* (111) face of silicon with every top atom singly terminated by hydrogen and a subsequent HCl loading of 2.6 nm⁻², recoil ejection of H from the surface, primary knock-on atom H, 0.70 Å deeper than the outermost atom, 1 H–Si bond to the slab, directed along the normal toward vacuum, 1.15 nm² cell, 0 K: r2SCAN molecular dynamics (remark: not checked against measurements) outward kinetic energy of the emitted hydrogen atom far from the surface, estimated for a recoil of 3.776 eV 0.09 eV, outward kinetic energy of the emitted hydrogen atom far from the surface, estimated for a recoil of 5.354 eV 1.71 eV
* surface obtained by adding 18.2 H atoms per nm² to bare Cu(111), recoil ejection of H from the surface, H knocked outward at 0° to the surface normal, no atom higher, 3 H-Cu bonds to the substrate, 0.66 nm² supercell at 0 K: r2SCAN molecular dynamics (remark: not checked against measurements) outward kinetic energy of the emitted hydrogen atom far from the surface, estimated for a recoil of 2.491 eV 0.07 eV, outward kinetic energy of the emitted hydrogen atom far from the surface, estimated for a recoil of 3.674 eV 1.25 eV
* amorphous SiO2 with 4.1 Si-CH3 per nm², recoil ejection of H from the surface, primary knock-on atom H in the topmost position, 1 H–C bond to the slab, directed along the normal toward vacuum, 1.45 nm² cell, 0 K: r2SCAN molecular dynamics (remark: not checked against measurements; a learned potential made the glass) outward kinetic energy of the emitted hydrogen atom far from the surface, estimated for a recoil of 5.086 eV 0.05 eV, outward kinetic energy of the emitted hydrogen atom far from the surface, estimated for a recoil of 5.366 eV 0.27 eV, outward kinetic energy of the emitted hydrogen atom far from the surface, estimated for a recoil of 7.03 eV 1.97 eV
* β-Si3N4(0001) with 6.0 Cl and 6.0 NH per nm², recoil ejection of H from the surface, primary knock-on atom H, 1.01 Å deeper than the outermost atom, 1 H–N bond to the slab, directed along the normal toward vacuum, 1.50 nm² cell, 0 K: r2SCAN molecular dynamics (remark: not checked against measurements) outward kinetic energy of the emitted hydrogen atom far from the surface, estimated for a recoil of 5.4 eV 0.23 eV, outward kinetic energy of the emitted hydrogen atom far from the surface, estimated for a recoil of 7.292 eV 2.14 eV